Computed values

a vacant N site near the interface of SiO$_2$ on Si$_3$N$_4$ (6.2 Å into the amorphous Si3N4 from interface 2, at a site bonded to 3 Si) was studied in HSE06 (remark: one site in one model; a metastable level; this method missed its lab check), where its (-1/-2) charge transition level above the a-Si$_3$N$_4$ VBM equals 3.28 eV, its E$_C$ − E$_t$ (-1/-2, a-Si$_3$N$_4$) equals 1.16 eV, its (-1/-2) charge transition level above the a-SiO$_2$ VBM equals 5.62 eV, its E$_C$ − E$_t$ (-1/-2, a-SiO$_2$) equals 1.85 eV, its (-2/-3) charge transition level above the a-Si$_3$N$_4$ VBM equals 3.23 eV and its E$_C$ − E$_t$ (-2/-3, a-Si$_3$N$_4$) equals 1.22 eV.